Calculated properties

Calculations on N at the O position (site 4 of 5) in ScAlTiO$_{5}$ (space group Cmc2$_{1}$) (substituted fraction x = 1/30) with GGA-PBEsol yield a M$_{tot}$ per cell of 1 Bohr magnetons and a maximum site-projected spin moment of 0.542 Bohr magnetons.